Relaxed structures from a DFT study of these cases:
- a Si dangling bond (backed by two N and one O) with added SH near the interface of Si4O5N2 on Si(001)
- a Si dangling bond (backed by two N and one O) near the interface of Si4O5N2 on Si(001)

They can include metastable forms and reference structures, such as a clean host or a free molecule. Learned potentials proposed many of the starting structures, and made any amorphous part.

A periodic cell (H6N22O54SSi154), relaxed in r2SCAN:
237
Lattice="11.5491 0 0 0 11.5491 0 -0.5436 -0.5228 28.8671" pbc="T T T"
O 10.871 7.288 0.175
O 3.272 11.334 0.325
O 0.361 11.363 0.295
Si 10.266 11.429 0.497
Si 9.272 3.853 0.6
O 5.141 6.036 0.599
Si 4.914 11.261 0.626
Si 2.187 3.573 0.668
Si 4.548 7.542 0.651
Si 5.2 3.305 0.844
Si 9.425 7.456 1.008
Si 2.25 7.59 1.024
Si 1.812 11.36 1.117
Si 9.537 1.794 1.823
O 5.542 8.09 1.822
Si 1.768 5.532 2.034
Si 9.525 9.589 1.96
Si 5.47 1.464 2.133
Si 5.459 5.256 2.051
Si 1.817 1.833 2.233
Si 9.338 5.532 2.247
Si 5.511 9.676 2.285
Si 1.794 9.431 2.377
Si 7.564 1.723 3.27
Si 11.335 1.865 3.415
Si 7.364 5.619 3.442
Si 11.376 5.566 3.431
Si 7.594 9.662 3.392
Si 3.63 5.568 3.51
Si 11.316 9.461 3.512
Si 3.681 1.729 3.628
Si 3.668 9.572 3.736
Si 7.481 3.653 4.741
Si 7.483 7.625 4.715
Si 7.571 -0.061 4.824
Si 11.34 7.506 4.813
Si 11.351 11.452 4.783
Si 3.688 3.689 4.914
Si 11.363 3.708 4.861
Si 3.685 7.521 4.874
Si 3.633 11.452 5.05
Si 9.396 7.539 6.14
Si 9.469 -0.104 6.195
Si 1.736 3.686 6.233
Si 5.632 3.672 6.219
Si 9.403 3.702 6.166
Si 1.724 7.538 6.184
Si 5.627 7.564 6.188
Si 5.649 11.428 6.224
Si 1.659 -0.111 6.25
Si 5.644 5.63 7.549
Si 9.414 5.633 7.539
Si 1.707 9.478 7.532
Si 9.442 9.482 7.514
Si 1.722 1.783 7.609
Si 5.624 1.767 7.596
Si 9.451 1.795 7.573
Si 1.742 5.631 7.572
Si 5.614 9.485 7.556
Si 3.679 1.753 8.919
Si 7.536 1.759 8.947
Si 3.697 5.635 8.91
Si 7.531 5.631 8.946
Si 11.354 5.634 8.918
Si 3.647 9.498 8.869
Si 7.538 9.49 8.914
Si 11.36 9.486 8.902
Si 11.366 1.78 8.956
Si 3.666 7.597 10.248
Si -0.165 -0.161 10.308
Si 3.668 -0.168 10.282
Si 7.532 -0.161 10.324
Si -0.167 3.7 10.285
Si 3.694 3.679 10.254
Si 7.528 3.685 10.275
Si -0.164 7.586 10.267
Si 7.538 7.579 10.281
Si 9.449 3.647 11.609
Si 1.781 3.662 11.622
Si 5.606 3.687 11.627
Si 9.477 7.6 11.624
Si 5.588 7.658 11.606
Si 1.775 -0.173 11.682
Si 5.573 -0.163 11.663
Si 9.471 -0.159 11.681
Si 1.759 7.557 11.65
Si 9.508 5.61 12.843
Si 5.547 5.697 12.848
Si 1.763 1.76 13.041
Si 5.579 1.758 13.013
Si 9.465 1.764 13.043
Si 1.781 5.583 12.956
Si 1.82 9.459 13.075
Si 5.63 9.517 13.11
Si 9.468 9.485 13.069
Si 7.536 5.784 14.027
Si -0.177 5.425 14.248
Si 3.709 5.667 14.32
Si -0.158 1.709 14.426
Si 7.507 1.724 14.366
Si 3.684 1.819 14.424
Si -0.132 9.407 14.395
Si 3.728 9.452 14.525
Si 7.579 9.616 14.508
Si 7.366 3.864 15.259
Si -0.078 7.347 15.525
Si 7.569 7.543 15.592
Si -0.171 -0.237 15.787
Si 3.738 -0.094 15.79
Si -0.202 3.6 15.84
Si 3.65 3.799 15.763
Si 3.757 7.467 15.884
Si 7.652 -0.019 16.036
Si 9.123 3.849 16.7
Si 5.678 4.433 16.797
Si 9.538 7.058 16.766
Si 5.813 6.788 16.936
Si 1.753 0.147 17.011
Si 1.715 6.859 16.957
H 1.736 1.645 17.063
Si 1.764 4.335 17.126
Si 5.599 -0.037 17.253
N 9.335 5.402 17.401
Si 9.714 -0.049 17.47
O 8.354 2.721 17.686
O 5.389 10.072 18.081
O 1.377 7.833 18.248
O 6.122 3.933 18.34
N 5.705 1.335 18.397
N 9.864 7.593 18.401
O 9.569 10.198 18.435
O 10.257 1.11 18.538
O 6.312 6.96 18.495
Si 6.98 2.566 18.556
O 2.078 3.65 18.608
Si 9.755 5.97 18.939
Si 1.882 -0.09 19.341
Si 9.476 8.899 19.395
Si 4.477 9.912 19.444
N 3.623 -0.113 19.453
O 11.175 5.392 19.475
O 3.445 8.653 19.52
Si 1.841 8.351 19.703
Si 4.596 1.29 19.763
Si 7.188 7.041 19.858
Si 10.893 1.298 20.038
N 1.07 1.432 19.96
O 7.576 2.256 20.021
N 7.895 8.62 19.972
Si 1.954 2.969 20.092
N 8.526 5.901 20.104
N 1.235 9.973 20.101
O 5.539 9.652 20.625
N 3.469 2.347 20.675
O 1.399 7.064 20.69
O 7.672 -0.347 20.753
Si 0.476 5.666 20.839
O 10.43 8.99 20.76
O 10.604 -0.035 20.895
O 10.239 2.496 20.927
H 6.195 6.837 20.913
O 1.355 4.252 21.007
Si 7.104 9.707 20.996
Si 7.191 1.15 21.156
Si -0.087 10.184 21.198
N 5.522 1.212 21.267
Si 9.023 5.643 21.722
N 10.762 5.86 22.04
Si 4.047 1.43 22.114
O 8.623 4.147 22.186
Si 9.298 2.687 22.26
O 8.089 1.612 22.413
H 2.363 10.852 22.389
S 3.692 10.865 22.351
O 7.321 9.247 22.548
O 8.082 6.676 22.55
O 0.481 10.408 22.723
Si 7.202 7.81 23.295
O 5.603 7.458 23.352
O 3.845 2.018 23.618
O 10.141 2.538 23.619
Si 10.942 6.165 23.734
H 1.263 4.756 23.766
O 10.755 7.75 24.09
H 7.036 4.399 24.324
N 0.843 5.476 24.34
O 3.166 8.097 24.343
Si 0.855 10.931 24.263
O 9.619 5.536 24.459
O 2.262 0.102 24.606
O -0.192 0.521 24.654
Si 4.661 7.531 24.673
N 7.795 7.758 24.907
Si 3.492 1.086 24.96
Si 10.348 1.716 24.99
N 7.079 4.964 25.16
N 0.797 9.496 25.168
O 4.571 6.038 25.348
Si 8.354 6.096 25.312
Si 10.826 8.76 25.367
O 9.712 9.931 25.448
O 4.816 0.295 25.454
O 9.052 0.977 25.625
Si 2.141 8.531 25.552
N 5.33 8.625 25.817
Si 1.32 5.584 25.997
Si 7.011 8.842 26.022
N 7.199 10.568 26.017
O 10.903 2.783 26.051
O 3.009 2.061 26.15
Si 5.705 5.172 26.158
O 1.749 7.12 26.243
Si 8.818 11.044 26.248
O 2.475 4.557 26.466
O 2.919 9.417 26.643
Si 5.864 -0.064 26.658
O 10.81 7.93 26.746
N 5.086 3.711 26.814
N 8.828 6.157 26.943
N -0.032 5.272 27.021
Si 3.394 3.357 27.056
Si 4.407 9.113 27.169
O 6.432 1.31 27.304
Si -0.418 3.638 27.393
O 6.253 6.073 27.403
Si 10.412 6.515 27.439
O 7.428 8.402 27.538
O 9.174 11.037 27.837
Si 6.068 2.776 27.931
Si 7.59 6.817 27.942
N 5.06 10.541 27.888
O 0.737 2.856 28.194
O 4.314 7.895 28.21
O 7.449 3.441 28.447
O 9.917 3.648 28.427
H 1.177 7.307 28.539
N 3.19 3.02 28.762

A periodic cell (H6N22O54SSi154, charge +2), relaxed in r2SCAN:
237
Lattice="11.5491 0 0 0 11.5491 0 -0.5436 -0.5228 28.8671" pbc="T T T"
O 10.893 7.295 0.169
O 0.374 11.367 0.325
O 3.29 11.347 0.361
Si 10.276 11.438 0.494
Si 9.29 3.859 0.576
O 5.162 6.038 0.616
Si 4.936 11.276 0.625
Si 2.191 3.582 0.668
Si 4.576 7.548 0.655
Si 5.205 3.304 0.84
Si 9.447 7.461 0.993
Si 2.271 7.593 1.013
Si 1.825 11.368 1.129
Si 9.546 1.804 1.83
O 5.559 8.098 1.837
Si 9.531 9.59 1.967
Si 5.479 5.256 2.059
Si 1.783 5.543 2.051
Si 5.487 1.475 2.154
Si 9.366 5.536 2.239
Si 1.821 1.848 2.257
Si 5.525 9.678 2.306
Si 1.803 9.42 2.388
Si 7.58 1.728 3.28
Si 11.339 1.87 3.422
Si 7.392 5.614 3.438
Si 11.389 5.567 3.434
Si 7.608 9.668 3.405
Si 3.644 5.56 3.515
Si 11.319 9.472 3.512
Si 3.691 1.728 3.634
Si 3.669 9.57 3.746
Si 7.497 7.624 4.718
Si 7.583 -0.058 4.838
Si 7.494 3.658 4.751
Si 11.354 7.51 4.819
Si 11.358 11.453 4.799
Si 3.695 3.69 4.931
Si 11.37 3.716 4.875
Si 3.699 7.513 4.886
Si 3.643 11.446 5.065
Si 9.405 7.544 6.14
Si 9.473 -0.099 6.207
Si 1.742 3.686 6.24
Si 5.642 3.673 6.223
Si 9.411 3.704 6.174
Si 1.733 7.541 6.187
Si 5.64 7.562 6.19
Si 5.659 11.431 6.232
Si 1.664 -0.108 6.261
Si 9.423 5.636 7.54
Si 1.72 9.477 7.541
Si 9.45 9.482 7.517
Si 1.729 1.786 7.62
Si 5.628 1.771 7.604
Si 9.459 1.8 7.581
Si 1.747 5.632 7.577
Si 5.645 5.63 7.553
Si 5.623 9.485 7.559
Si 3.684 1.753 8.925
Si 7.541 1.758 8.948
Si 3.7 5.638 8.912
Si 7.536 5.635 8.942
Si 11.357 5.638 8.919
Si 3.658 9.497 8.874
Si 7.544 9.489 8.914
Si 11.363 9.487 8.903
Si 11.368 1.78 8.96
Si 3.668 7.595 10.249
Si -0.158 -0.162 10.306
Si 3.672 -0.167 10.285
Si 7.536 -0.16 10.32
Si -0.163 3.702 10.282
Si 3.691 3.683 10.253
Si 7.528 3.689 10.268
Si -0.159 7.585 10.265
Si 7.539 7.578 10.276
Si 9.448 3.645 11.604
Si 1.779 3.662 11.625
Si 5.605 3.688 11.622
Si 9.476 7.602 11.62
Si 5.591 7.657 11.607
Si 1.774 -0.175 11.685
Si 5.578 -0.165 11.663
Si 9.473 -0.162 11.674
Si 1.758 7.56 11.651
Si 9.506 5.608 12.832
Si 5.537 5.693 12.841
Si 1.777 5.586 12.949
Si 1.762 1.758 13.039
Si 5.576 1.762 13.005
Si 9.463 1.759 13.033
Si 1.819 9.457 13.074
Si 5.627 9.516 13.105
Si 9.465 9.485 13.062
Si 7.532 5.78 14.024
Si -0.184 5.421 14.248
Si 3.702 5.667 14.321
Si -0.166 1.704 14.427
Si 7.504 1.719 14.364
Si 3.681 1.815 14.425
Si -0.14 9.404 14.396
Si 3.725 9.451 14.525
Si 7.574 9.617 14.506
Si 7.35 3.859 15.25
Si -0.085 7.342 15.52
Si 7.555 7.542 15.578
Si -0.178 -0.241 15.782
Si 3.733 -0.099 15.791
Si -0.208 3.598 15.833
Si 3.64 3.795 15.754
Si 3.748 7.468 15.879
Si 7.636 -0.02 16.034
Si 9.104 3.841 16.707
Si 5.665 4.435 16.793
Si 9.521 7.051 16.764
Si 5.802 6.791 16.938
Si 1.745 0.152 17.007
H 1.721 1.651 17.031
Si 1.704 6.857 16.959
Si 1.757 4.331 17.13
Si 5.583 -0.039 17.275
N 9.318 5.396 17.392
Si 9.699 -0.051 17.471
O 8.327 2.719 17.682
O 5.372 10.081 18.11
O 1.362 7.833 18.235
O 6.104 3.937 18.33
N 5.675 1.342 18.397
N 9.828 7.594 18.388
O 9.531 10.192 18.414
O 10.235 1.112 18.524
O 6.302 6.955 18.489
Si 6.955 2.567 18.564
O 2.073 3.64 18.599
Si 9.733 5.972 18.939
Si 1.851 -0.09 19.338
Si 9.44 8.899 19.389
N 3.593 -0.113 19.48
O 11.158 5.399 19.458
O 3.425 8.652 19.515
Si 4.453 9.911 19.473
Si 1.82 8.354 19.698
Si 4.571 1.294 19.773
N 1.043 1.433 19.941
Si 7.165 7.041 19.865
Si 10.867 1.294 20.033
O 7.546 2.26 20.025
N 7.858 8.625 19.968
Si 1.929 2.965 20.09
N 8.507 5.903 20.103
N 1.2 9.973 20.072
O 7.641 -0.343 20.745
N 3.439 2.343 20.683
O 1.38 7.064 20.676
O 10.404 8.98 20.736
O 5.499 9.657 20.669
Si 0.459 5.667 20.827
O 10.58 -0.044 20.874
O 10.211 2.493 20.915
H 6.167 6.827 20.913
O 1.333 4.25 20.991
Si 7.077 9.713 21.004
Si 7.164 1.152 21.165
Si -0.113 10.172 21.189
N 5.492 1.209 21.273
Si 9.013 5.64 21.721
N 10.752 5.857 22.031
Si 4.012 1.415 22.111
O 8.608 4.147 22.183
Si 9.282 2.687 22.258
S 3.363 10.888 22.253
O 8.07 1.613 22.415
O 8.082 6.682 22.548
O 7.319 9.257 22.555
O 0.417 10.347 22.713
Si 7.212 7.818 23.297
H 4.161 10.666 23.314
O 5.613 7.463 23.361
O 3.873 1.958 23.637
O 10.14 2.547 23.607
Si 10.945 6.164 23.724
H 1.266 4.755 23.756
O 10.757 7.746 24.083
Si 0.908 10.912 24.193
H 7.042 4.4 24.335
N 0.85 5.479 24.329
O 3.195 8.125 24.353
O 9.627 5.532 24.456
O -0.132 0.528 24.572
O 2.299 0.063 24.684
Si 4.678 7.538 24.683
N 7.808 7.763 24.909
Si 3.497 1.081 25.002
Si 10.407 1.705 24.955
N 0.823 9.495 25.146
N 7.088 4.97 25.169
Si 8.367 6.099 25.307
Si 10.854 8.764 25.349
O 4.58 6.053 25.368
O 4.837 0.284 25.465
O 9.737 9.93 25.45
O 9.12 0.977 25.629
Si 2.155 8.538 25.557
N 5.352 8.643 25.823
O 10.984 2.769 26.018
Si 1.329 5.59 25.983
Si 7.037 8.853 26.023
N 7.229 10.58 26.024
O 3.032 2.061 26.186
Si 5.72 5.186 26.165
O 1.772 7.119 26.241
Si 8.856 11.05 26.24
O 2.481 4.561 26.469
Si 5.896 -0.059 26.663
O 10.837 7.934 26.736
O 2.93 9.407 26.672
N 5.095 3.727 26.828
N 8.843 6.165 26.942
N -0.02 5.272 27.015
Si 3.406 3.375 27.061
Si 4.426 9.12 27.172
O 6.455 1.321 27.31
Si -0.403 3.632 27.36
O 6.267 6.08 27.418
Si 10.43 6.523 27.425
O 7.447 8.413 27.543
O 9.195 -0.505 27.841
Si 6.074 2.783 27.928
Si 7.608 6.828 27.934
N 5.079 10.551 27.9
O 0.731 2.865 28.215
O 4.353 7.911 28.23
O 9.903 3.612 28.366
O 7.433 3.463 28.483
H 1.193 7.311 28.533
N 3.193 3.035 28.779

A periodic cell (H6N22O54SSi154, charge +1, net moment 1 μB), relaxed in r2SCAN:
237
Lattice="11.5491 0 0 0 11.5491 0 -0.5436 -0.5228 28.8671" pbc="T T T"
O 10.892 7.295 0.168
O 3.287 11.343 0.347
O 0.374 11.367 0.313
Si 10.277 11.435 0.497
Si 9.289 3.856 0.58
O 5.159 6.039 0.61
Si 4.931 11.27 0.63
Si 2.189 3.583 0.673
Si 4.569 7.546 0.655
Si 5.202 3.305 0.847
Si 9.447 7.461 0.999
Si 2.266 7.594 1.018
Si 1.824 11.366 1.125
Si 9.546 1.8 1.825
O 5.553 8.094 1.836
Si 1.779 5.542 2.046
Si 9.534 9.591 1.964
Si 5.481 1.47 2.149
Si 5.475 5.257 2.058
Si 1.822 1.843 2.248
Si 9.363 5.534 2.236
Si 5.522 9.677 2.3
Si 1.803 9.427 2.383
Si 7.577 1.727 3.276
Si 11.339 1.868 3.42
Si 7.387 5.615 3.436
Si 11.387 5.569 3.435
Si 7.606 9.665 3.399
Si 3.642 5.565 3.514
Si 11.321 9.467 3.513
Si 3.688 1.729 3.634
Si 3.67 9.572 3.744
Si 7.491 3.656 4.746
Si 7.494 7.622 4.715
Si 7.579 -0.059 4.831
Si 11.348 7.509 4.818
Si 11.355 11.453 4.792
Si 3.693 3.69 4.925
Si 11.368 3.713 4.869
Si 3.694 7.517 4.882
Si 3.638 11.449 5.061
Si 9.402 7.542 6.141
Si 9.471 -0.102 6.203
Si 1.739 3.686 6.238
Si 5.639 3.672 6.221
Si 9.408 3.703 6.171
Si 1.729 7.54 6.187
Si 5.636 7.562 6.188
Si 5.655 11.429 6.228
Si 1.661 -0.109 6.258
Si 9.418 5.635 7.54
Si 1.712 9.477 7.538
Si 9.445 9.482 7.517
Si 1.724 1.785 7.616
Si 5.625 1.769 7.6
Si 9.454 1.797 7.578
Si 1.743 5.631 7.576
Si 5.644 5.629 7.551
Si 5.618 9.484 7.558
Si 3.68 1.752 8.922
Si 7.537 1.758 8.948
Si 3.697 5.636 8.911
Si 7.532 5.633 8.944
Si 11.353 5.636 8.92
Si 3.651 9.496 8.871
Si 7.539 9.489 8.915
Si 11.359 9.486 8.904
Si 11.365 1.78 8.959
Si 3.663 7.595 10.249
Si -0.165 -0.162 10.308
Si 3.666 -0.169 10.283
Si 7.53 -0.161 10.322
Si -0.169 3.7 10.285
Si 3.689 3.68 10.253
Si 7.524 3.686 10.271
Si -0.165 7.585 10.267
Si 7.535 7.578 10.279
Si 9.444 3.645 11.607
Si 1.777 3.66 11.624
Si 5.601 3.686 11.624
Si 9.472 7.6 11.623
Si 5.585 7.657 11.606
Si 1.771 -0.175 11.684
Si 5.571 -0.165 11.662
Si 9.467 -0.161 11.678
Si 1.754 7.557 11.651
Si 9.5 5.608 12.838
Si 5.536 5.694 12.844
Si 1.756 1.757 13.041
Si 5.571 1.759 13.008
Si 9.457 1.76 13.039
Si 1.772 5.582 12.953
Si 1.814 9.456 13.074
Si 5.623 9.515 13.107
Si 9.46 9.485 13.067
Si 7.526 5.781 14.025
Si -0.188 5.42 14.248
Si 3.699 5.665 14.319
Si -0.169 1.705 14.426
Si 7.497 1.721 14.365
Si 3.678 1.815 14.425
Si -0.142 9.403 14.395
Si 3.72 9.449 14.524
Si 7.568 9.616 14.507
Si 7.35 3.86 15.255
Si -0.092 7.342 15.522
Si 7.551 7.541 15.584
Si -0.185 -0.242 15.784
Si 3.73 -0.1 15.791
Si -0.216 3.596 15.838
Si 3.636 3.795 15.757
Si 3.744 7.465 15.88
Si 7.632 -0.019 16.036
Si 9.102 3.843 16.706
Si 5.661 4.434 16.793
Si 9.517 7.053 16.762
Si 5.797 6.789 16.936
Si 1.741 0.151 17.003
H 1.721 1.65 17.039
Si 1.701 6.855 16.955
Si 1.752 4.33 17.126
Si 5.58 -0.04 17.27
N 9.314 5.399 17.396
Si 9.692 -0.051 17.466
O 8.325 2.72 17.688
O 5.37 10.081 18.114
O 1.361 7.83 18.238
O 6.098 3.936 18.334
N 5.673 1.34 18.4
N 9.826 7.595 18.391
O 9.527 10.196 18.419
O 10.232 1.11 18.525
O 6.293 6.955 18.493
Si 6.952 2.568 18.563
O 2.068 3.643 18.602
Si 9.73 5.973 18.937
Si 1.847 -0.09 19.332
Si 9.437 8.9 19.388
N 3.589 -0.114 19.485
O 11.154 5.398 19.463
O 3.421 8.652 19.522
Si 4.45 9.912 19.473
Si 1.816 8.353 19.697
Si 4.569 1.293 19.772
N 1.04 1.433 19.942
Si 7.162 7.04 19.863
Si 10.864 1.294 20.031
O 7.54 2.261 20.027
N 7.854 8.625 19.969
Si 1.925 2.965 20.088
N 8.505 5.904 20.104
N 1.197 9.972 20.073
N 3.435 2.344 20.684
O 1.377 7.065 20.68
O 10.398 8.983 20.74
O 5.495 9.658 20.672
O 7.638 -0.343 20.75
Si 0.457 5.667 20.829
O 10.578 -0.042 20.878
O 10.208 2.493 20.915
H 6.169 6.829 20.916
O 1.33 4.25 20.995
Si 7.073 9.712 21.005
Si 7.159 1.153 21.165
Si -0.116 10.173 21.188
N 5.488 1.209 21.275
Si 9.011 5.641 21.721
N 10.749 5.857 22.034
Si 4.007 1.415 22.111
O 8.606 4.147 22.185
Si 9.279 2.686 22.257
S 3.36 10.886 22.256
O 8.066 1.614 22.416
O 8.079 6.681 22.55
O 7.315 9.256 22.556
O 0.413 10.347 22.714
Si 7.209 7.817 23.298
H 4.149 10.668 23.323
O 5.611 7.461 23.361
O 3.869 1.958 23.636
O 10.137 2.545 23.607
Si 10.942 6.165 23.726
H 1.261 4.754 23.757
O 10.754 7.747 24.082
Si 0.906 10.912 24.194
H 7.043 4.398 24.338
N 0.848 5.48 24.329
O 3.193 8.121 24.351
O 9.624 5.533 24.459
O -0.134 0.529 24.573
O 2.296 0.065 24.685
Si 4.677 7.536 24.685
N 7.806 7.764 24.909
Si 3.495 1.083 25.005
Si 10.404 1.705 24.957
N 0.822 9.494 25.144
N 7.087 4.971 25.17
Si 8.365 6.1 25.311
Si 10.852 8.764 25.35
O 4.579 6.051 25.368
O 9.735 9.93 25.449
O 4.835 0.284 25.464
O 9.118 0.975 25.628
Si 2.154 8.537 25.556
N 5.349 8.642 25.822
O 10.981 2.77 26.017
Si 1.327 5.588 25.985
Si 7.034 8.853 26.024
N 7.226 10.58 26.022
O 3.029 2.064 26.186
Si 5.718 5.184 26.169
O 1.77 7.118 26.238
Si 8.853 11.048 26.244
O 2.48 4.56 26.465
Si 5.892 -0.06 26.667
O 10.836 7.932 26.733
O 2.93 9.408 26.665
N 5.094 3.726 26.829
N 8.842 6.167 26.943
N -0.023 5.271 27.013
Si 3.404 3.376 27.069
Si 4.424 9.119 27.175
O 6.449 1.321 27.308
Si -0.404 3.631 27.363
O 6.267 6.082 27.416
Si 10.429 6.522 27.427
O 7.446 8.413 27.542
O 9.192 11.04 27.841
Si 6.071 2.782 27.936
Si 7.608 6.828 27.94
N 5.078 10.549 27.898
O 0.733 2.865 28.212
O 4.347 7.905 28.225
O 9.9 3.612 28.363
O 7.434 3.46 28.479
H 1.192 7.31 28.534
N 3.192 3.037 28.778

A periodic cell (H6N22O54SSi154), relaxed in r2SCAN:
237
Lattice="11.5491 0 0 0 11.5491 0 -0.5436 -0.5228 28.8671" pbc="T T T"
O 10.875 7.298 0.17
O 3.271 11.338 0.326
O 0.36 11.368 0.295
Si 10.264 11.434 0.499
Si 9.277 3.858 0.591
O 5.143 6.042 0.6
Si 4.549 7.548 0.649
Si 4.913 11.265 0.628
Si 2.183 3.586 0.678
Si 5.196 3.312 0.853
Si 9.43 7.466 1.004
Si 2.251 7.594 1.026
Si 1.811 11.366 1.117
Si 9.538 1.8 1.822
O 5.547 8.097 1.816
Si 1.768 5.541 2.043
Si 9.527 9.594 1.963
Si 5.468 1.468 2.137
Si 5.462 5.264 2.053
Si 1.816 1.838 2.235
Si 9.346 5.537 2.239
Si 5.512 9.681 2.285
Si 1.794 9.437 2.377
Si 7.565 1.727 3.27
Si 11.334 1.867 3.416
Si 7.371 5.622 3.438
Si 11.376 5.572 3.435
Si 7.595 9.665 3.392
Si 3.633 5.573 3.514
Si 11.317 9.464 3.514
Si 3.679 1.73 3.631
Si 3.668 9.574 3.736
Si 7.482 3.656 4.739
Si 7.485 7.626 4.714
Si 7.572 -0.059 4.824
Si 11.34 7.51 4.816
Si 11.35 11.454 4.785
Si 3.689 3.692 4.915
Si 11.362 3.711 4.862
Si 3.686 7.524 4.877
Si 3.632 11.453 5.051
Si 9.396 7.541 6.141
Si 9.468 -0.103 6.196
Si 1.736 3.687 6.234
Si 5.633 3.673 6.219
Si 9.402 3.703 6.167
Si 1.724 7.54 6.186
Si 5.629 7.564 6.188
Si 5.649 11.428 6.224
Si 1.659 -0.111 6.252
Si 9.413 5.634 7.539
Si 1.706 9.479 7.534
Si 9.441 9.482 7.515
Si 1.721 1.783 7.609
Si 5.624 1.767 7.596
Si 9.45 1.795 7.573
Si 1.741 5.632 7.573
Si 5.645 5.63 7.55
Si 5.615 9.485 7.557
Si 3.679 1.751 8.919
Si 7.535 1.757 8.947
Si 3.696 5.634 8.91
Si 7.531 5.63 8.948
Si 11.353 5.634 8.918
Si 3.647 9.496 8.869
Si 7.538 9.488 8.916
Si 11.358 9.485 8.903
Si 11.365 1.779 8.956
Si 3.665 7.595 10.25
Si -0.166 -0.163 10.308
Si 3.666 -0.171 10.281
Si 7.532 -0.163 10.325
Si -0.169 3.699 10.284
Si 3.693 3.677 10.252
Si 7.527 3.682 10.275
Si -0.166 7.584 10.268
Si 7.538 7.577 10.284
Si 9.448 3.642 11.609
Si 1.779 3.658 11.62
Si 5.604 3.683 11.626
Si 9.476 7.596 11.628
Si 5.586 7.654 11.608
Si 1.773 -0.177 11.682
Si 5.571 -0.168 11.663
Si 9.47 -0.163 11.682
Si 1.756 7.553 11.651
Si 9.505 5.603 12.844
Si 5.544 5.691 12.849
Si 1.759 1.756 13.039
Si 5.576 1.754 13.011
Si 9.466 1.759 13.045
Si 1.775 5.577 12.955
Si 1.818 9.454 13.075
Si 5.628 9.513 13.111
Si 9.467 9.482 13.073
Si 7.533 5.777 14.028
Si -0.181 5.412 14.249
Si 3.704 5.66 14.318
Si -0.158 1.701 14.43
Si 7.505 1.72 14.362
Si 3.679 1.816 14.419
Si -0.133 9.4 14.4
Si 3.725 9.446 14.526
Si 7.576 9.611 14.51
Si 7.362 3.856 15.261
Si -0.082 7.334 15.522
Si 7.564 7.536 15.592
Si -0.163 -0.245 15.794
Si 3.733 -0.095 15.786
Si -0.209 3.589 15.847
Si 3.641 3.791 15.761
Si 3.75 7.458 15.882
Si 7.655 -0.018 16.033
Si 9.112 3.835 16.708
Si 5.667 4.423 16.792
Si 9.533 7.045 16.762
Si 5.806 6.777 16.931
Si 1.759 0.142 17.028
Si 1.71 6.84 16.953
H 1.737 1.64 17.073
Si 1.759 4.319 17.133
Si 5.597 -0.031 17.239
N 9.327 5.391 17.403
Si 9.714 -0.053 17.468
O 8.335 2.712 17.698
O 5.381 10.059 18.046
O 1.365 7.811 18.242
O 6.099 3.921 18.337
N 5.689 1.317 18.411
N 9.859 7.583 18.394
O 9.563 10.19 18.424
O 10.252 1.107 18.535
O 6.298 6.949 18.494
Si 6.958 2.558 18.565
O 2.078 3.634 18.616
Si 9.751 5.962 18.938
Si 1.88 -0.111 19.365
Si 9.473 8.891 19.385
Si 4.467 9.882 19.39
N 3.622 -0.153 19.51
O 11.167 5.38 19.477
O 3.44 8.627 19.498
Si 1.83 8.332 19.695
Si 4.584 1.268 19.787
Si 7.182 7.032 19.852
Si 10.888 1.283 20.038
N 1.066 1.416 19.965
O 7.544 2.261 20.035
N 7.882 8.617 19.95
Si 1.952 2.952 20.101
N 8.521 5.899 20.103
N 1.224 9.947 20.087
O 5.52 9.644 20.604
O 7.656 -0.35 20.736
N 3.464 2.328 20.692
O 1.398 7.046 20.685
Si 0.471 5.651 20.84
O 10.419 8.974 20.75
O 10.596 -0.058 20.875
O 10.23 2.478 20.931
H 6.191 6.836 20.91
O 1.347 4.236 21.01
Si 7.103 9.701 20.977
Si 7.176 1.143 21.165
Si -0.089 10.165 21.193
N 5.506 1.176 21.286
Si 9.018 5.64 21.723
H 4.496 10.427 21.785
N 10.757 5.857 22.04
Si 4.043 1.412 22.15
O 8.611 4.143 22.175
Si 9.288 2.684 22.261
O 8.083 1.6 22.415
O 8.076 6.678 22.545
O 7.299 9.245 22.53
S 3.516 10.907 22.549
O 0.456 10.379 22.709
O 5.595 7.461 23.349
Si 7.194 7.81 23.29
O 3.846 2.051 23.636
O 10.12 2.562 23.628
Si 10.941 6.173 23.734
H 1.248 4.747 23.775
O 10.757 7.757 24.091
Si 0.854 10.939 24.213
H 7.038 4.4 24.334
N 0.844 5.486 24.338
O 3.167 8.095 24.343
O 9.615 5.545 24.453
O 2.216 0.185 24.604
O -0.231 0.506 24.591
Si 4.659 7.533 24.676
N 7.789 7.768 24.899
Si 3.478 1.123 24.979
Si 10.351 1.715 24.982
N 7.08 4.973 25.166
N 0.804 9.518 25.153
Si 8.353 6.107 25.31
O 4.574 6.043 25.352
Si 10.834 8.778 25.363
O 4.792 0.318 25.481
Si 2.139 8.547 25.543
O 9.706 9.936 25.454
O 9.059 0.991 25.644
N 5.329 8.633 25.816
O 10.944 2.77 26.039
Si 1.319 5.601 25.997
Si 7.009 8.856 26.017
N 7.193 10.583 26.013
O 2.997 2.092 26.17
Si 5.708 5.181 26.165
O 1.742 7.139 26.239
Si 8.816 11.053 26.252
O 2.479 4.587 26.483
O 2.922 9.433 26.633
Si 5.859 -0.052 26.664
O 10.818 7.944 26.742
N 5.086 3.724 26.826
N 8.83 6.175 26.939
N -0.036 5.279 27.013
Si 3.393 3.383 27.073
Si 4.405 9.121 27.166
O 6.433 1.319 27.314
Si -0.414 3.64 27.379
O 6.256 6.087 27.407
Si 10.415 6.529 27.432
O 7.43 8.416 27.532
O 9.165 11.037 27.843
Si 6.063 2.783 27.941
Si 7.594 6.834 27.94
N 5.062 10.544 27.892
O 0.733 2.874 28.206
O 4.304 7.901 28.205
O 9.901 3.638 28.39
O 7.438 3.455 28.462
H 1.179 7.307 28.54
N 3.186 3.038 28.777
